Computed values

- B11 TiAu [P4/nmm]: DFT-r2SCAN mean on-site interatomic force constant (IFC) for Ti 154 N/m, mean on-site interatomic force constant (IFC) for Au 122 N/m
- GaVO3 [Cmcm]: r²SCAN+U mean on-site interatomic force constant (IFC) for Ga 362 N/m, mean on-site interatomic force constant (IFC) for V 285 N/m, mean on-site interatomic force constant (IFC) for O 249 N/m
- A-type yttrium sesquioxide: DFT-r2SCAN mean on-site interatomic force constant (IFC) for Y 248 N/m, mean on-site interatomic force constant (IFC) for O 168 N/m
- niobium(IV) oxide [P2_1/c]: DFT-r2SCAN mean on-site interatomic force constant (IFC) for Nb 396 N/m, mean on-site interatomic force constant (IFC) for O 203 N/m
- barium calcium tungsten oxide [I4/m]: DFT-r2SCAN mean on-site interatomic force constant (IFC) for Ba 86 N/m, mean on-site interatomic force constant (IFC) for Ca 177 N/m, mean on-site interatomic force constant (IFC) for W 586 N/m, mean on-site interatomic force constant (IFC) for O 183 N/m
- SrCa2S3 [Immm]: DFT-r2SCAN mean on-site interatomic force constant (IFC) for Sr 101 N/m, mean on-site interatomic force constant (IFC) for Ca 80 N/m, mean on-site interatomic force constant (IFC) for S 88 N/m
- Pr3Sb5O12 [I-43m]: DFT-r2SCAN mean on-site interatomic force constant (IFC) for Pr 222 N/m, mean on-site interatomic force constant (IFC) for Sb 307 N/m, mean on-site interatomic force constant (IFC) for O 173 N/m
- lithium hexafluorogermanate [P321]: DFT-r2SCAN mean on-site interatomic force constant (IFC) for Li 48 N/m, mean on-site interatomic force constant (IFC) for Ge 624 N/m, mean on-site interatomic force constant (IFC) for F 161 N/m
- Ba2Zn2ClF7 [P2_1/m]: DFT-r2SCAN mean on-site interatomic force constant (IFC) for Ba 94 N/m, mean on-site interatomic force constant (IFC) for Zn 173 N/m, mean on-site interatomic force constant (IFC) for Cl 59 N/m, mean on-site interatomic force constant (IFC) for F 85 N/m
- cuprous thiocyanate [P6_3mc]: DFT-r2SCAN mean on-site interatomic force constant (IFC) for Cu 81 N/m, mean on-site interatomic force constant (IFC) for C 749 N/m, mean on-site interatomic force constant (IFC) for N 648 N/m, mean on-site interatomic force constant (IFC) for S 240 N/m
- Ho6Zn23 [Fm-3m]: DFT-r2SCAN mean on-site interatomic force constant (IFC) for Ho 105 N/m, mean on-site interatomic force constant (IFC) for Zn 83 N/m
- K8TiAs4 [Fd-3m]: r²SCAN+rVV10 mean on-site interatomic force constant (IFC) for K 30 N/m, mean on-site interatomic force constant (IFC) for Ti 157 N/m, mean on-site interatomic force constant (IFC) for As 69 N/m